First-principles data

Compound & Method & Remark & Result \\
\hline
amorphous Fe₀.₅₇Si₀.₁₇B₀.₁₄Ni₀.₁₂ & DFT-r2SCAN & a learned potential made the glass & harmonic cV at 500 K 0.521 J/g·K; harmonic cV at 600 K 0.530 J/g·K \\
amorphous Ge₀.₄₄Se₀.₃₆Sb₀.₂ & r2SCAN+rVV10 & a learned potential made the glass & harmonic cV at 100 K 0.207 J/g·K; harmonic cV at 150 K 0.246 J/g·K; harmonic cV at 200 K 0.265 J/g·K; harmonic cV at 250 K 0.275 J/g·K; harmonic cV at 300 K 0.280 J/g·K; harmonic cV at 400 K 0.286 J/g·K \\
amorphous silicon-carbon-hydrogen (59 at.% Si, 12 at.% C and 29 at.% H, 2.250 g/cc) & r2SCAN+rVV10 & a learned potential made the glass; the alloy has partly unmixed; this method failed its lab check; its conductivities tend to be low & AF thermal conductivity at 100 K 0.367 W/(m·K); AF thermal conductivity at 150 K 0.478 W/(m·K); AF thermal conductivity at 200 K 0.544 W/(m·K); AF thermal conductivity at 250 K 0.583 W/(m·K); AF thermal conductivity at 400 K 0.638 W/(m·K); AF thermal conductivity at 500 K 0.652 W/(m·K) \\
amorphous Te₀.₇₈Ge₀.₁₄Se₀.₀₈ & r2SCAN+rVV10 & a learned potential made the glass & harmonic cV at 100 K 0.175 J/g·K; harmonic cV at 150 K 0.194 J/g·K; harmonic cV at 200 K 0.202 J/g·K; harmonic cV at 250 K 0.207 J/g·K; harmonic cV at 300 K 0.209 J/g·K; harmonic cV at 400 K 0.212 J/g·K \\
amorphous In61Zn28Sn11 oxide & r2SCAN+rVV10 & a learned potential made the glass & harmonic cV at 100 K 0.178 J/g·K; harmonic cV at 150 K 0.256 J/g·K; harmonic cV at 200 K 0.315 J/g·K; harmonic cV at 250 K 0.357 J/g·K; harmonic cV at 300 K 0.387 J/g·K; harmonic cV at 400 K 0.424 J/g·K \\
amorphous Al₀.₆₁Hf₀.₃₄Si₀.₀₅O₁.₇ & r2SCAN+rVV10 & a learned potential made the glass & density 5.732 g/cm^3; Young modulus 147.793 GPa; avg. CN of cations 5.164; average nearest-neighbor bond length 1.925 Å; energy of formation from the elements -3.386 eV per atom \\
amorphous Al₀.₅₆Hf₀.₃₉Ti₀.₀₅O₁.₇₂ & r2SCAN+rVV10 & a learned potential made the glass & density 6.11 g/cm^3 \\
amorphous Zr₀.₈₁Sr₀.₁₉O₁.₈₁ & r2SCAN+rVV10 & a learned potential made the glass & high-frequency relative permittivity (ε∞) 4.29; εs 21.4 \\